DFT results

formula	space group	case	observed	method	remark	result
Sr2BiAsO6	I4/m	-	-	DFT-r2SCAN	-	calculated band gap 1.89 eV
Sb2Se3	Pnma	-0.75% uniaxial strain along [010]	unstrained Sb2Se3 (Pnma): electron mass 2.2 m_e	GLLB-SC	doubtful: the k-points may have missed a band edge, or a crossing of bands	electron effective mass 0.24 m_e
Cd3S2Se	P3m1	-	-	DFT (LDA)	-	calculated band gap 0.79 eV
CuPt-ordered InAs0.5Sb0.5	R3m, #160	under biaxial strain of +0.5% in the (10-10) plane	-	DFT-PBEsol	-	volume 31.6 Å³/atom
MgGeN2	P3m1	+3% biaxial strain in the (0001) plane	-	DFT-PBEsol	-	lowest optical phonon at the zone centre (negative if imaginary) 165.5 cm⁻¹
NbVO4	Pmma, #51	collinear AFM, moments changing sign from one (010) plane to the next	-	r2SCAN+rVV10	doubtful: so small a gap may close between the k-points	calculated band gap 0.07 eV
CrZr2Si6	C222, #21	under biaxial strain of -3.6% in the (100) plane	-	MACE-MPA-0 (machine-learned potential)	-	volume 14.3 Å³/atom
ZnSnCdO3	P4mm, #99	-	-	DFT-r2SCAN	-	calculated band gap 0.56 eV
Zr2SrBaO6	Fm-3m, #225	-	-	DFT-PBEsol	-	volume 14.4 Å³/atom
HfSiO4	Fmmm, #69	-	-	revPBE	doubtful	hole mass (harmonic mean over directions) 1.704 m_e
CuCo	P63/mmc, #194	under biaxial strain of +1% in the (0001) plane	-	MACE-MPA-0 (machine-learned potential)	-	energy relative to the unstrained cell 2.925 meV/atom; mean in-plane stress, positive in tension 3.988 GPa
CuInCl4	P2/m	at 8 GPa	-	B3LYP	-	calculated band gap 2.67 eV